Computed values

Crystal & Space group & System & Theory & Volume [Å³ per atom] \\
\hline
Ruddlesden-Popper strontium orthostannate & I4/mmm, No. 139 & - & SCAN & 15 \\
InGaN2 (indium gallium nitride) & P3m1, No. 156 & -1% isotropic strain within the (10-10) plane & GFN1-xTB (tight binding) & 15 \\